monoclinic (P21/c) Hf0.5Zr0.5O2 with Sc on 6.25% of the cation sites and compensating vacancies on 1.56% of the O sites (clamped to the polar phase's (001) plane at +2% biaxial strain, in its own lowest orientation, one quasi-random Hf15Zr15Sc2O63 cell) was studied in r2SCAN+rVV10 (remark: not checked against measurements), where its relative energy with respect to the ferroelectric Pca2_1 film equals -71.5 meV per formula unit.

Within LDA, polar orthorhombic (Pca21) ZrO₂ with Y on 6.25% of the cation sites and compensating vacancies on 1.56% of the O sites (epitaxially strained to the (001) plane of the polar phase at +2% biaxial strain, in its own lowest-energy orientation, single Zr₃₀Y₂O₆₃ SQS) (remark: not checked against measurements) is found to have a relative energy with respect to the ferroelectric Pca2_1 film of -12.7 meV per formula unit.

Within GGA-PBEsol, polar orthorhombic (Pca21) ZrO2 with Ti on 6.25% of the cation sites (clamped to the polar phase's (001) plane at 0% biaxial strain, in its own lowest orientation, one quasi-random Zr30Ti2O64 cell) (remark: not checked against measurements) is found to have a relative energy with respect to the ferroelectric Pca2_1 film of 0.0 meV per formula unit.

polar orthorhombic (Pca21) ZrO₂ with Sc on 6.25% of the cation sites and compensating vacancies on 1.56% of the O sites (epitaxially strained to the (111) plane of the polar phase at -2% biaxial strain, in its own lowest-energy orientation, single Zr₃₀Sc₂O₆₃ SQS) was studied in GGA-PBEsol (remark: not checked against measurements), where its relative energy with respect to the ferroelectric Pca2_1 film equals -1.0 meV per formula unit.

Mg-doped antipolar orthorhombic Pbca Hf₀.₅Zr₀.₅O₂ with 3.12% Mg on the cation sites and 1.56% charge-compensating O vacancies on the O sites (epitaxially strained to the (001) plane of the polar phase at +2% biaxial strain, in its own lowest-energy orientation, single Zr₁₆Hf₁₅MgO₆₃ SQS) was studied in r2SCAN+rVV10 (remark: not checked against measurements), where its relative energy with respect to the ferroelectric Pca2_1 film equals -23.7 meV per formula unit.

polar orthorhombic (Pca21) HfO2 with Ca on 3.12% of the cation sites and compensating vacancies on 1.56% of the O sites (clamped to the polar phase's (111) plane at -1% biaxial strain, in its own lowest orientation, one quasi-random Hf31CaO63 cell) was studied in GGA-PBEsol (remark: not checked against measurements), where its relative energy with respect to the ferroelectric Pca2_1 film equals 0.0 meV per formula unit.

Within GGA-PBEsol, Ba-doped m-HfO₂ (P21/c), 3.12 cat% Ba, with 1.56% compensating O vacancies (epitaxially strained to the (111) plane of the polar phase at +2% biaxial strain, in its own lowest-energy orientation, single Hf₃₁BaO₆₃ SQS) (remark: not checked against measurements) is found to have a relative energy with respect to the ferroelectric Pca2_1 film of -15.9 meV per formula unit.

Within HSE06 on r2SCAN+rVV10 geometries, polar orthorhombic (Pca21) Hf₀.₅Zr₀.₅O₂ with Gd on 6.25% of the cation sites and compensating vacancies on 1.56% of the O sites (epitaxially strained to the (111) plane of the polar phase at -3% biaxial strain, in its own lowest-energy orientation, single Hf₁₅Zr₁₅Gd₂O₆₃ SQS) (remark: not checked against measurements) is found to have a relative energy with respect to the ferroelectric Pca2_1 film of -1.2 meV per formula unit.

polar orthorhombic (Pca21) Hf₀.₅Zr₀.₅O₂ with La on 6.25% of the cation sites and compensating vacancies on 1.56% of the O sites (epitaxially strained to the (001) plane of the polar phase at +3% biaxial strain, in its own lowest-energy orientation, single Hf₁₅Zr₁₅La₂O₆₃ SQS) was studied in r2SCAN+rVV10 (remark: not checked against measurements), where its relative energy with respect to the ferroelectric Pca2_1 film equals -25.0 meV per formula unit.

tetragonal (P42/nmc) HfO₂:Mg with Mg at a cation-site fraction of 3.12% and compensating V_O at an O-site fraction of 1.56% (epitaxially strained to the (001) plane of the polar phase at +1% biaxial strain, in its own lowest-energy orientation, single Hf₃₁MgO₆₃ SQS) was studied in LDA (remark: the same calculation in r2SCAN+rVV10 missed its lab check; the tetragonal cell is distorted, and is tetragonal only on average), where its relative energy with respect to the ferroelectric Pca2_1 film equals 56.9 meV per formula unit.

Within r²SCAN, m-phase ZrO₂ (P21/c) with a germanium content of 6.25% of all cations (epitaxially strained to the (111) plane of the polar phase at -1% biaxial strain, in its own lowest-energy orientation, single Zr₃₀Ge₂O₆₄ SQS) (remark: not checked against measurements; the monoclinic phase is strongly distorted) is found to have a relative energy with respect to the ferroelectric Pca2_1 film of -13.5 meV per formula unit.

Within r2SCAN+rVV10, tetragonal (P42/nmc) HfO₂:Al with Al at a cation-site fraction of 6.25% and compensating V_O at an O-site fraction of 1.56% (epitaxially strained to the (111) plane of the polar phase at 0% biaxial strain, in its own lowest-energy orientation, single Hf₃₀Al₂O₆₃ SQS) (remark: this method missed its lab check; the tetragonal cell is distorted, and is tetragonal only on average) is found to have a relative energy with respect to the ferroelectric Pca2_1 film of 21.5 meV per formula unit.

Within HSE06 on r2SCAN+rVV10 geometries, Pbcn-phase HfO₂ (0% biaxial strain relative to the polar phase's (001) plane, lowest-energy orientation for this phase) (remark: not checked against measurements) is found to have a relative energy with respect to the ferroelectric Pca2_1 film of 7.4 meV per formula unit.

Within r²SCAN, Gd-doped m-ZrO₂ (P21/c), 6.25 cat% Gd, with 1.56% compensating O vacancies (epitaxially strained to the (001) plane of the polar phase at +3% biaxial strain, in its own lowest-energy orientation, single Zr₃₀Gd₂O₆₃ SQS) (remark: not checked against measurements) is found to have a relative energy with respect to the ferroelectric Pca2_1 film of -99.9 meV per formula unit.

Within LDA, antipolar orthorhombic (Pbca) ZrO2 with Mg on 3.12% of the cation sites and compensating vacancies on 1.56% of the O sites (clamped to the polar phase's (001) plane at 0% biaxial strain, in its own lowest orientation, one quasi-random Zr31MgO63 cell) (remark: not checked against measurements) is found to have a relative energy with respect to the ferroelectric Pca2_1 film of -9.4 meV per formula unit.

antipolar orthorhombic (Pbca) ZrO2 with Al on 6.25% of the cation sites and compensating vacancies on 1.56% of the O sites (clamped to the polar phase's (001) plane at -3% biaxial strain, in its own lowest orientation, one quasi-random Zr30Al2O63 cell) was studied in GGA-PBEsol (remark: not checked against measurements), where its relative energy with respect to the ferroelectric Pca2_1 film equals -55.5 meV per formula unit.